{"compound": "V_O near the interface of an amorphous Al₂O₃ layer on bixbyite In₂O₃(001)", "system": "5.2 Å into the amorphous Al2O3 from interface 1", "method": "TASK", "remark": "one site in one model; one charge is only metastable; the defect moves or rebonds away from this site; the same calculation in HSE06 missed its lab check", "thermodynamic charge transition level ε(+1/0) above the valence-band maximum of bixbyite In₂O₃ [eV]": 3.69}